Computed values

Compound  Space group  Functional  Remark  Result
PdCu2In  P4/mmm, No. 123  r²SCAN  -  theoretical band gap 0.00 eV
CaMg2VO4  Cmmm, No. 65  PET-OMat-S (machine-learned potential)  not the ground state  bulk modulus 134 GPa